Calculated properties

Formula	Space group	Theory	Absorption of a small sphere in water (400 to 700 nm) [μm²/μm³]	Absorption of a small sphere in water (700 to 1350 nm) [μm²/μm³]
TiNbGe2As2	P4mm, tetragonal	r²SCAN	6.4	4.0
NbRh3	P63/mmc, hexagonal	r²SCAN	5.3	3.7
SrPt2Al5	Immm	r²SCAN	17	5.0
Pt4GaGe	P4/mmm, tetragonal	r²SCAN	18	4.6
Y4Ag2AuAl	R-3m, rhombohedral	r²SCAN	22	8.8
TaMoFe	P4/nmm, tetragonal	r²SCAN	9.9	4.0
SrAg	Cmcm	r²SCAN	43	7.4
LaAuIn5	P4/mmm, tetragonal	r²SCAN	14	3.7
Y6AsP2S3	C2/m, monoclinic	r²SCAN	8.5	32
LuThPt2	Amm2, orthorhombic	r²SCAN	17	6.6
NaCeIrH6	F-43m, cubic	r²SCAN	16	14
La2Y	P-3m1	r²SCAN	16	4.4
AgPd5Se8	F-43m, cubic	r²SCAN	19	5.0
La4Pt2Cu5	P2/m, monoclinic	r²SCAN	19	6.2
Sr2Ga3Al5	P-4m2, tetragonal	r²SCAN	9.4	4.7
Ca2BiSb2	P4/mbm, tetragonal	r2SCAN+rVV10	16	9.8
Zr2Co3Si4	Cmce, orthorhombic	r²SCAN	13	5.4
La5Pd2Pt5	C2/m, monoclinic	r²SCAN	14	7.7
La2Pd4As3Te	P-4m2, tetragonal	r²SCAN	18	8.5
MoCo8	I4/mmm	r²SCAN	9.8	3.5
CaCuSn3	Cmmm, orthorhombic	r²SCAN	16	4.4
La2Au4Ga3Si	P-4m2, tetragonal	r²SCAN	20	6.6
Y3In3HfTe8	R-3m, rhombohedral	r2SCAN+rVV10	7.8	1.2
WCr4Ga	F-43m, cubic	r²SCAN	8.9	2.1
Ba2AgGa4Al3	P-4m2	r²SCAN	13	6.0
Zr2AgAl	Pmmm, orthorhombic	r²SCAN	17	5.7
La2Ag4GaAl3	P-4m2, tetragonal	r²SCAN	26	6.3
Zr5Si2Se2	Cmce	r²SCAN	17	5.3
Ca2Ir2InAl3	Cm, monoclinic	r²SCAN	23	6.1
SrRu2Sn3	Cmcm	r²SCAN	19	7.9
BaCu2Ga	R-3m, rhombohedral	r²SCAN	34	6.4
Y3ScZn4	R-3m, rhombohedral	r²SCAN	16	6.6